Q: What does WC give for ordered LiAg$_{2}$Sn$_{0.5}$Ge$_{0.5}$ (P4/mmm) (1 + 1 superlattice)?
A: The density of states within about 0.4 eV of the Fermi level is 0.230 states/eV per atom.

Q: What does rSCAN give for ordered W$_{0.5}$Mo$_{0.5}$PSb$_{0.5}$As$_{0.5}$ (Cm) (1 + 1 superlattice)?
A: The density of states within about 0.4 eV of the Fermi level is 0.393 states/eV per atom.

Q: What does DFT (PBEsol) give for Fe2SeTe (P-6m2)?
A: The density of states within about 0.4 eV of the Fermi level is 1.079 states/eV per atom, the spin polarisation near the Fermi level is -43.69 % and the largest spin moment on one atom is 2.201 μB.

Q: What does LDA+U give for LaGeSn (I$\bar{4}$m2)?
A: The density of states within about 0.4 eV of the Fermi level is 0.489 states/eV per atom.

Task: estimate the DFT (PBEsol) result for Ti$_{4}$Ta$_{2}$AlCrC$_{4}$ (P$\bar{3}$m1) (2 + 2 superlattice).
Answer: density of states within about 0.4 eV of the Fermi level 0.447 states/eV per atom, spin polarisation near the Fermi level 2.82 % and largest spin moment on one atom 2.296 μB

Q: What does rSCAN give for TiMoGe$_{2}$ (P$\bar{6}$m2)?
A: The density of states within about 0.4 eV of the Fermi level is 0.598 states/eV per atom.

Q: What does r2SCAN meta-GGA give for YTaSiGe (Pc) (2 + 2 superlattice)?
A: The density of states within about 0.4 eV of the Fermi level is 0.322 states/eV per atom.

Q: What does PW91 give for NbSiC2 (P63mc)?
A: The density of states within about 0.4 eV of the Fermi level is 0.399 states/eV per atom.